Task: estimate the PBEsol result for AlMoTi₂ (Fm3̄m, no. 225).
Answer: resistivity ρ at 300 K 37 micro-ohm cm

Q: What does HSE06 give for In₂TeSe₂ (I4₁md, no. 109)?
A: The calculated band-gap energy is 2.2 eV.